formula & space group & case & theory & remark & result \\
\hline
gaseous Ga(OH)3 & - & name: trihydroxogallium & ωB97M-V without VV10//ωB97X-D3(BJ) & not checked against measurements & mean static electronic polarizability 5.82 Å³ \\
a-InGaZnO (In:Ga:Zn = 4:1:1) & - & O atom (bonded to 3 In; 3.76 Å from the defect) at an O vacancy holding one H (charge -1; as H on metal; the missing O was bonded to 3 In and 1 Zn; nearest metals Ga at 1.7 Å, In at 1.7 Å, In at 2.5 Å, In at 2.9 Å and Zn at 3.2 Å) & LAK on r2SCAN geometries & such values missed their lab check; a learned potential made the glass; metals trap two of the electrons, and in HSE06 such forms are almost never as stable as charge +1 & quadrupole coupling C_Q of ¹⁷O 5.46 MHz \\
a-InGaZnO (In:Ga:Zn = 5:1:6) & - & O atom (neighbours In at 2.09 Å (which has 4 O), In at 2.15 Å (5 O), In at 2.21 Å (5 O), In at 2.44 Å (6 O); 1.77 Å from the defect) at an O vacancy (charge +2; the missing O was bonded to 4 In; nearest metals In at 1.7 Å, In at 2.1 Å, In at 2.3 Å, In at 2.5 Å and Zn at 3.2 Å) & LAK on r2SCAN geometries & such values missed their lab check; a learned potential made the glass; includes a lasting rearrangement of the glass & quadrupole coupling C_Q of ¹⁷O -2.94 MHz; field-gradient asymmetry η 0.77 \\
melt-quenched amorphous InGaZnO$_{4}$ (quench rate 270 K/ps) & - & O atom (bonded to 1 In, 1 Ga and 1 Zn at 1.84 to 2.10 Å), melt-quench model no. 3, without defects & DFT-r2SCAN & such values missed their lab check; a learned potential made the glass; the sign means little, as η is near 1 & quadrupole coupling C_Q of ¹⁷O -4.10 MHz; field-gradient asymmetry η 0.98 \\
the reaction Ru(CH2CHCHCH2)(PhEt)* → Ru(CH2CHCHCH2)* + PhEt* on Ru(0001) precovered with 0.6 PhEt per nm² & - & 1.59 nm² cell, PhEt: ethylbenzene & harmonic transition-state theory on optB88-vdW//rev-vdW-DF2 & the same calculation in rev-vdW-DF2 missed its lab check on clean surfaces' barriers; may be too fast, as any rise to the separated fragments isn't counted & log10 of the forward rate constant in s⁻¹ (200 °C) 12.0; log10 of the forward rate constant in s⁻¹ (300 °C) 12.2; log10 of the forward rate constant in s⁻¹ (400 °C) 12.4; log10 of the reaction probability per collision from the gas (300 °C, if the layer doesn't block it) 0.0 \\
amorphous SiO$_{2}$ with 4.1 OH/nm² & - & reaction O-[C4H12NSi]* + Hf(NEtMe)4 → O-Hf(NEtMe)3* + [C4H12NSi]NEtMe (Hf(NEtMe)4 = tetrakis(ethylmethylamido)hafnium) at a full inhibitor layer of bis(dimethylamino)dimethylsilane (bound by SiMe2(NMe2)2 + H* → SiC4H12N* + C2H7N; 2.1 per nm²), supercell area 1.45 nm², p$_{gas}$ = 10 Pa & transition-state theory on rev-vdW-DF2//r2SCAN+rVV10 & not checked against measurements; an unconfirmed saddle; one patch of a glass that a learned potential made; the slab has a lower form; with estimated vibrations & log10 of the rate constant of the reaction from the adsorbed state in s⁻¹ (250 °C) -14.9 \\
bixbyite In$_{2}$O$_{3}$ & Ia$\bar{3}$ & substitutional carbon impurity at the indium site (CIn), carbon shifted to an interstitial-like position next to the vacated C2 indium site, +1 charged defects at 1×10²⁰ per cm³, scattering by free carriers omitted & PBEsol (partly with r2SCAN force constants) + T-matrix and Boltzmann transport & the same calculation in r2SCAN missed its lab check on dopants that give free carriers; the defect's scattering is probably a little low; rough, as an atom is too loosely held to be harmonic & lattice thermal conductivity at 300 K (free paths limited by boundaries to 20 nm) 2.83 W/(m K); lattice thermal conductivity at 300 K (free paths limited by boundaries to 100 nm) 4.15 W/(m K); lattice thermal conductivity at 300 K (free paths limited by boundaries to 1000 nm) 6.53 W/(m K) \\
electron-induced cleavage of a free BCl$_{3}$(AsH$_{3}$) molecule into neutral BCl$_{3}$, the AsH$_{3}$⁺ fragment ion and 2 outgoing electrons & - & - & r2SCAN-D4//ωB97X-D3(BJ) & not checked against measurements & thermochemical threshold energy at 0 K 9.66 eV \\
free-standing (0001) film of 2 cation layers cut from hexagonal (P-3m1) La2O3 & - & indices defined for lattice constants 3.9, 3.9, 6.1 Å, nothing adsorbed & PBEsol on r2SCAN+rVV10 geometries & not checked against measurements & surface energy (mean of both faces) 0.79 J/m2; energy relative to the bulk hexagonal (P-3m1) phase 662.1 meV per cation; magnitude of the difference between its faces' vacuum levels 0.00 eV \\
4H-SiC(11$\bar{2}$0) with an overlayer of SiO$_{2}$ & - & C atom (bonded to 1 C at 1.31 Å and 2 Si at 1.83 to 1.84 Å; bonded to the added C; 6.4 Å into the 4H-SiC from the interface) at interstitial C (charge +1; spin moment 1 μB; 7.3 Å into the 4H-SiC from the interface) in a stack & r2SCAN ΔSCF on HSE06 geometries & atoms' shifts narrowly missed their lab check; one small model of the interface; the mean of any spin-split line & core-level C 1s binding-energy shift (relative to the same atom without the defect) 0.82 eV \\
Al3Sc & Pm-3m & free-standing 4.01 nm thick (111) film, 17 atomic layers, 300 K, current along [10-1], by projection on atomic spheres & DFT-r2SCAN & - & share of the ballistic conductance carried by surface states (over 75% of their weight within 5 Å of the surface) 9 % \\
missing O atom at the 180° domain boundary on (21$\bar{3}$0) in wurtzite-phase ZnO & - & IDB* wall with one kink per 2.5 unit cells, moving by kink propagation, q = +2, wall area per defect 89 Å² & PBEsol on r2SCAN+rVV10 geometries & not checked against measurements; uncorrected for its images' field, which can attract the wall & binding energy to the wall (positive if they attract) 0.234 eV; size of its energy difference between the two domains 0.000 eV \\
neutral Si–N bond hydrolysis in Si(CH$_{3}$)$_{3}$–NHSiH$_{3}$ (SiCN cluster model) in water & - & direct mechanism in pure water, no adduct, 3 extra explicit H2O & ωB97M-V/C-PCM//B3LYP-D4 & this method missed its lab check; ωB97M-V's Si-N barriers are far below those from measured etch rates & Gibbs energy barrier at 25 °C (largest rise from the reactants or any minimum reached first) 134.1 kJ/mol; log10 of the Eyring rate per bond in s⁻¹ (25 °C, in pure water) -10.7 \\
solid Zr(C4H9Se)2(C5H5)2 (C4H9Se has SMILES CC(C)(C)[Se-]) & - & molecules packed in space group P41212, Z(primitive) = 4 & PBE0-D4//rev-vdW-DF2 & the same calculation in rev-vdW-DF2 missed its lab check on differences between like compounds; melting and decomposition are ignored; this method overstates metal-organics' vapor pressures, on average over tenfold & log10 of the vapor pressure in Pa (25 °C) -3.2; log10 of the vapor pressure in Pa (150 °C) 2.9; log10 of the vapor pressure in Pa (200 °C) 4.4; log10 of the vapor pressure in Pa (250 °C) 5.6; sublimation temperature at a vapor pressure of 1 Torr 402 K \\
fcc Ir & Fm-3m & Pd on Ir's site next to a vacancy of Ir, in the lowest form on its migration path & RPBE & the same calculation in PBEsol missed its lab check & lowest principal value of the elastic dipole (positive if it expands the crystal) -9.8 eV; middle principal value of the elastic dipole (positive if it expands the crystal) -9.6 eV; highest principal value of the elastic dipole (positive if it expands the crystal) -9.0 eV \\
added Ge atom in organosilicate glass (SiCOH), methyl-to-silicon ratio 2:3 & - & q = +2, E$_{F}$ = E$_{g}$/2 above the VBM, average of the lowest-energy sites of all cells & DD-PBE0 on r2SCAN geometries & not checked against measurements; the glass is a bond-switching model & solution energy (against a free Ge atom) 0.17 eV \\
perovskite SrTiO$_{3}$ with 1 Sr replaced by Ba in a supercell of 8 formula units & - & stress-free, space group P1, pseudocubic axes a ≤ b ≤ c, single domain at 0 K and fixed strain & DFT (LDA) & the same calculation in r2SCAN+rVV10 missed its lab check; a very soft mode makes the permittivity uncertain along one axis; functionals disagree over twofold along one direction; functionals disagree on how polar it is; the cell is polar, so this may be a frozen ferroelectric's response; omits the quantum motion that keeps real SrTiO3 non-polar & lowest principal static permittivity 970; middle principal static permittivity 1300; highest principal static permittivity 1440 \\
amorphous SiO2 on amorphous InGaZnO4 & - & Si atom (bonded to 1 H at 1.47 Å and 3 O at 1.61 to 1.66 Å; bonded to the added H; 1.6 Å into the amorphous SiO2 from the interface) at an O vacancy with added 2 H (charge +2; 1.0 Å into the amorphous SiO2 from the interface) in a stack & r2SCAN ΔSCF on HSE06 geometries & atoms' shifts narrowly missed their lab check; one small model of the interface; includes a wider rearrangement of the stack; the frozen core made Si's shifts 12% too large in test molecules & core-level Si 2p binding-energy shift (relative to the mean line inside the amorphous SiO2 without the defect) -0.41 eV \\
Cu$_{2}$O(100) with bridging OH at an areal density of 5.6/nm², standing in for copper's native oxide & - & reaction O-H* + Ru(cymene)(chd) → O-Ru(cymene)(chd·H)* (Ru(cymene)(chd) = (1,3-cyclohexadiene)(p-cymene)ruthenium), supercell area 1.43 nm², p$_{gas}$ = 10 Pa & transition-state theory on rev-vdW-DF2//r2SCAN+rVV10 & this method missed its lab check on sticking probabilities; a lower path may exist & log10 of the reverse rate constant in s⁻¹ (250 °C) 9.0 \\
silyl-transfer reaction AlF$_{3}$ + Si$_{2}$H$_{6}$ → Al(SiH$_{3}$)F$_{2}$ + SiH$_{3}$F in the gas phase & - & - & r2SCAN-D4//ωB97X-D3(BJ) & not checked against measurements & reaction enthalpy at 298 K 40.6 kJ/mol \\
hydroxylated α-Al$_{2}$O$_{3}$(0001) surface with 15.3 bridging OH groups per nm² & - & band of the O-H stretch of hydrogen-bonded OH bonded to two Al (one mode per cell) at the reacting site after the step O-H* + SiCl4 → O-SiCl3* + HCl, 1.4 nm² supercell & DFT-PBEsol & the product may have lower forms & mean length of the stretching bonds 0.974 Å \\
the gas-phase oxidative addition Ir(CH2CHCH2)(CO)2 + NH3 → IrH(CH2CHCH2)(NH2)(CO)2 & - & - & ωB97X-D3(BJ) & a species has a lower, rearranged form & Hirshfeld charge on the Ir in the product 0.17 e \\
TS for the gas-phase reaction of WF$_{6}$ with cyclo[OSiH$_{2}$OSiH$_{2}$] to give W(OSiH$_{2}$OSiH$_{2}$F)F$_{5}$ & - & singlet path; second reactant: a molecular model of a siloxane ring of two Si; surface modeled: silica & ωB97X-D3(BJ) & - & W-F distance (breaking bond) 2.16 Å; W-F Mayer bond order (breaking bond) 0.42; Si-O distance (breaking bond) 1.90 Å; Si-O Mayer bond order (breaking bond) 0.57; W-O distance (forming bond) 2.01 Å; W-O Mayer bond order (forming bond) 0.70 \\
Ru occupying a single Si vacancy 4.2 Å below the MnP-type RhSi(011) surface with Si termination & - & unit cell with b < a < c & rev-vdW-DF2 & - & height of Ru above the clean surface's top atoms -4.16 Å; displacement of Ru from the lattice site 0.32 Å; distance from Ru to the nearest Si 2.41 Å; distance from Ru to the nearest Rh 2.47 Å; Bader charge of Ru -0.10 e; largest displacement of a host atom 0.39 Å \\